Calculated properties

## 4H-SiC, iron atom occupying a silicon lattice site (FeSi), polytype 4H, site Si_h, q = +1, unpaired electrons: 1, carrier scattering excluded, direction-averaged
r2SCAN + T-matrix and Boltzmann transport results
remark: this method missed its lab check on dopants that give free carriers; the defect's scattering is probably a little low; leaves out scattering by the defect's spin or reorientation
threshold defect concentration (lowering the lattice thermal conductivity at 300 K by 10%): 6.7e+18 cm⁻³
threshold defect concentration (lowering the lattice thermal conductivity at 300 K by 50%): 1.4e+20 cm⁻³